CaMg2PBi (P3m1, #156), silver replacing magnesium (AgMg) (4-fold site), 1 in 18 by r²SCAN -> theoretical width of the largest electronic gap close to EF 0.886 eV, theoretical energy gap between occupied and unoccupied states 0.000 eV
Zr2O, (010) film, about 8 Å thick, with Ti for the outermost Zr by MS1 -> theoretical band gap Eg 0.00 eV
In3GaAl3N7 (Cm, #8), carbon replacing nitrogen (CN) (site 7 of 7), 1 in 21 by r²SCAN+D3(BJ) -> total magnetic moment per cell 1 Bohr magnetons, largest atomic spin magnetic moment 0.387 Bohr magnetons
VIr3 (P63/mmc) by PET-OMat-S (machine-learned potential) -> ΔEf -0.52 eV per atom
SrBeAsH (P3m1, #156), neutral hydrogen self-interstitial (H_i), 36-atom cell, from the pure elements by PET-OMat-S (machine-learned potential) -> formation enthalpy 0.96 eV
Mg3Y3Pt2Al (P-62m, #189), (10-10) facet, 19.3 Å film by PET-OMAD-S (machine-learned potential) -> γ_surf 1.13 J m-2
HfNb3O6 (R-3), As substituting for O (3-fold site), 1 in 24 by HSE06 -> theoretical width of the largest electronic gap close to EF 0.934 eV, theoretical energy gap between occupied and unoccupied states 0.838 eV, total magnetic moment per cell 1 Bohr magnetons, largest atomic spin magnetic moment 0.206 Bohr magnetons
La2BiO2 (I4/mmm), F substituting for O, 1 in 10 by optPBE-vdW -> density of states within about 0.4 eV of the Fermi energy 0.198 states/eV per atom
Ca5In (P4/mmm, #123), lead replacing indium (PbIn), 1 in 4 by HSE06 -> density of states within about 0.4 eV of the Fermi energy 0.686 states/eV per atom
ScMnGe (P4/nmm, #129), (001) facet, 6.7 Å film by r²SCAN (remark: doubtful) -> γ_surf 1.01 J m-2
In4NP2As (Pm), neutral In vacancy (site 1 of 4), 32-atom cell, from the pure elements by BLYP+D3(BJ) (remark: doubtful: it includes the strain energy of another functional's geometry) -> formation enthalpy 2.68 eV
B2NP (Pmn2_1, #31), (100) facet, 12.9 Å film by r²SCAN+D3(BJ)-ATM -> theoretical minimum direct band gap 1.699 eV